DFT results

formula, system, theory, remark, segregation energy from an interstitial site in bulk NiAl (negative if bound) [eV]
interstitial O at the Σ75 (3 -4 0)/(2 -11 10) 52.2° asymmetric grain boundary in CsCl-type NiAl, "number 1 of 141 candidate sites, most stable first, ranked by a machine-learned force field, solute areal density 0.81 nm⁻²", r2SCAN, "not checked against measurements; counted from an added atom in the bulk, though it's lower there on a host's site; may depend on the cell's size", -2.16